DFT results

[DFT-r2SCAN] Ba₃Mg₂Ag₂Au₄ (P3̄m1): permittivity at 633 nm (ε1) = -8.1, permittivity at 633 nm (ε2) = 17
[DFT-r2SCAN] La3NiIr2Sn3 (P-62m): permittivity at 633 nm (ε1) = 3.0, permittivity at 633 nm (ε2) = 20
[DFT-r2SCAN] La₂Pt₃InSi₄ (P4̄m2): permittivity at 633 nm (ε1) = 4.1, permittivity at 633 nm (ε2) = 15
[DFT-r2SCAN] CaYPd5Si2 (P4/mmm): permittivity at 633 nm (ε1) = -11, permittivity at 633 nm (ε2) = 18
[DFT-r2SCAN] La₅Ni₄ (C2/m): permittivity at 633 nm (ε1) = -7.0, permittivity at 633 nm (ε2) = 22
[r2SCAN+rVV10] Ca₄Sb₃ (I4̄3d): permittivity at 633 nm (ε1) = 8.8, permittivity at 633 nm (ε2) = 0.37
[DFT-r2SCAN] CaThB₈ (Cmmm): permittivity at 633 nm (ε1) = 3.2, permittivity at 633 nm (ε2) = 8.7
[DFT-r2SCAN] PtSi (P4/nmm): permittivity at 633 nm (ε1) = 8.9, permittivity at 633 nm (ε2) = 18
[DFT-r2SCAN] MgPd15Sb4 (P4/mmm): permittivity at 633 nm (ε1) = -4.6, permittivity at 633 nm (ε2) = 34
[DFT-r2SCAN] MgAuZn₁₁ (C2/m): permittivity at 633 nm (ε1) = -27, permittivity at 633 nm (ε2) = 32
[DFT-r2SCAN] Ag₂NiO₂ (C2/m): permittivity at 633 nm (ε1) = 3.4, permittivity at 633 nm (ε2) = 8.5
[DFT-r2SCAN] TiTa₃W₄ (Immm): permittivity at 633 nm (ε1) = 0.11, permittivity at 633 nm (ε2) = 22